Simulation summary

CsCl-type VRu, Hf substituting for Ru, doped with 12.5% hafnium / HSE06 / density of states within about 0.4 eV of the Fermi level: 0.945 states/eV per atom
orthorhombic W6Mo(100) (No. 69), 7.9-Å-thick slab / r2SCAN / surface energy: 4.09 J/m2
B2 PtAl / HSE06 / density of states within about 0.4 eV of the Fermi level: 0.267 states/eV per atom
hexagonal La3MnGaSe7 (No. 173) / HSE03 (remark: not the ground state) / calculated widest gap near the Fermi level: 2.161 eV / calculated gap between filled and empty levels: 2.161 eV / largest spin moment on one atom: 4.513 μB
Nb4ZnSi (P4/mcc), neutral Si vacancy, 24-atom cell, from the pure elements / r²SCAN+D3(BJ) / defect formation energy: 3.98 eV
rhombohedral Cs4KH5 (No. 166) / HSE06 / calculated smallest direct gap: 3.358 eV
SrCa3O4 (Pm-3m), Sc substituting for Sr, 1 in 4 / r2SCAN / lattice constant a: 4.841 Å / mean distance from the doped site to its 6 nearest neighbours: 2.216 Å / change in volume per atom: -3.646 %
tetragonal DyAgSb2(101) (No. 129), 7.9-Å-thick slab / PBEsol / calculated band gap: 0.00 eV